Simulation summary

## c-BAs
r²SCAN+rVV10 results
ionisation energy of a hydrogen-like donor: 51.8 meV
hydrogenic donor radius: 14.5 Å
effective static dielectric constant seen by a point charge: 9.4

## Ca1 O2 Zn1 (Pnma)
r2SCAN meta-GGA results
ionisation energy of a hydrogen-like donor: 18.4 meV
hydrogenic donor radius: 20.1 Å
effective static dielectric constant seen by a point charge: 19.3

## S1 Te1 Zn2 (Cm)
r²SCAN+rVV10 results
ionisation energy of a hydrogen-like donor: 23.2 meV
hydrogenic donor radius: 31.5 Å
effective static dielectric constant seen by a point charge: 9.9

## Al1 Cs1 O2 (Fd-3m)
r2SCAN meta-GGA results
ionisation energy of a hydrogen-like donor: 63.31 meV
hydrogenic donor radius: 10.8 Å
effective static dielectric constant seen by a point charge: 11.3

## Be2 Te3 Zn1 (Cc)
r²SCAN+rVV10 results
ionisation energy of a hydrogen-like donor: 84.3 meV
hydrogenic donor radius: 9.1 Å
effective static dielectric constant seen by a point charge: 9.0

## wurtzite ZnTe (P63mc)
r²SCAN+rVV10 results
ionisation energy of a hydrogen-like donor: 16.7 meV
hydrogenic donor radius: 43.1 Å
effective static dielectric constant seen by a point charge: 10.0

## InSbSe (Pm)
r²SCAN+rVV10 results
ionisation energy of a hydrogen-like donor: 58.4 meV
hydrogenic donor radius: 12.7 Å
effective static dielectric constant seen by a point charge: 9.7

## CaGeO3 wollastonite (P-1)
r2SCAN meta-GGA results
ionisation energy of a hydrogen-like donor: 152.9 meV
hydrogenic donor radius: 6.42 Å
effective static dielectric constant seen by a point charge: 7.7